Nb2Ru7Co [P3m1] | r2SCAN | ΔE$_f$ 0.08 eV atom⁻¹
Hf3NbCN3 [Amm2] | LDA (remark: doubtful: it includes the strain energy of another functional's geometry) | ΔE$_f$ -1.75 eV atom⁻¹
1T''-VTe$_2$, +2% equibiaxial strain in (010) | rev-vdW-DF2 | V/N 24.9 Å^3/atom
PbTa$_2$O$_6$ [P-31m] | HSE06 | computed minimum direct band gap 4.438 eV | harmonic average of the effective mass of holes over crystal directions 0.612 m_e
RhCu$_5$ [R32] | r²SCAN+rVV10 | V/N 11.8 Å^3/atom
CrRu$_3$ [Pm-3m] | LAK | V/N 13.6 Å^3/atom
MnCu$_5$P [P4/mmm] | WC (remark: doubtful: it includes the strain energy of another functional's geometry) | ΔE$_f$ 0.11 eV atom⁻¹
Ge$_2$H$_7$N$_3$O$_2$ [P-1] | r²SCAN+D3(BJ) (remark: doubtful) | harmonic average of the effective mass of holes over crystal directions 3.068 m_e
B$_4$N$_2$PAs [Cm] | PBEsol | bulk modulus 205 GPa
C40 VSi$_2$ [P6$_2$22], +1% equibiaxial strain in (11-20) | r2SCAN | N(E) within ~0.2 eV of E$_F$ 0.559 states/eV per atom | mean in-plane stress (negative in compression) 4.685 GPa
Mg$_3$CrO$_6$ [R3] | r2SCAN (remark: doubtful) | electron effective mass 3.00 m_e
Ti4PtNiAl6 [Imm2] | EAM (force field) | Voigt–Reuss–Hill shear modulus 32.13 GPa | Hill Young's modulus E$_H$ 87.26 GPa | ν$_{VRH}$ 0.358 | polycrystalline longitudinal elastic wave velocity v$_l$ 5.302 km s⁻¹ | aggregate shear-wave velocity V$_S$ 2.493 km s⁻¹ | Debye temperature (elastic) 329.8 K
In4Al2N3Sb3 [P3m1], at 1 GPa | r²SCAN+rVV10 | volume change -1.793 %
cubic Ba1 Bi1 Na1 O6 Ti1 [#216] | r2SCAN | electron effective mass 0.35 m_e
LaZnGa [Ima2] | LDA (remark: doubtful: it includes the strain energy of another functional's geometry) | ΔE$_f$ -0.52 eV atom⁻¹
BaTaP$_2$ [R-3m] | PET-OMat-S (machine-learned potential) | Voigt–Reuss–Hill shear modulus 50.86 GPa | Hill Young's modulus E$_H$ 126.9 GPa | elastic stiffness coefficient c$_{11}$ 140.9 GPa | elastic stiffness coefficient c$_{12}$ 35.99 GPa | elastic stiffness coefficient c$_{13}$ 63.28 GPa | elastic stiffness coefficient c$_{33}$ 153.6 GPa
Pb$_4$GaTaO$_8$ [Cmmm] | PBEsol | photon energy at which the absorption coefficient reaches 10 μm⁻¹ 2.763 eV | optical reflectivity at a wavelength of 589 nm 26.90 % | index of refraction n for 589 nm light 3.099 | extinction coefficient at 589 nm 0.395 | index of refraction n for 193 nm light 2.058 | extinction coefficient at 193 nm 2.032
β-Cu$_3$Ti | HSE06 | V/N 12.9 Å^3/atom
MnN [I4/mmm], -1% biaxial strain in the (001) plane | PET-OMat-S (machine-learned potential) | E(ε) − E(0) 2.408 meV per atom | mean in-plane stress (negative in compression) -4.856 GPa
C3BrN [P21/m], at 4 GPa | PBEsol+D3 | V/N 14.3 Å^3/atom
Au4In [I4/m] | PBEsol | N(E) within ~0.2 eV of E$_F$ 0.294 states/eV per atom | Voigt–Reuss–Hill shear modulus 22.03 GPa | Hill Young's modulus E$_H$ 62.95 GPa | elastic stiffness coefficient c$_{11}$ 166.8 GPa | elastic stiffness coefficient c$_{12}$ 130.2 GPa | elastic stiffness coefficient c$_{13}$ 140.9 GPa
Na$_2$BaSiSe$_4$ [I-42m] | rSCAN (remark: doubtful: it includes the strain energy of another functional's geometry) | ΔE$_f$ -1.35 eV atom⁻¹
NaP$_3$O$_4$Br$_2$ [Amm2] | PBEsol | V/N 14.5 Å^3/atom
Co$_2$PdSe$_4$ [P1], P1 ordered phase | PBEsol | N(E) within ~0.4 eV of E$_F$ 0.725 states/eV per atom | ΔE vs. C2/m order 21.45 meV per atom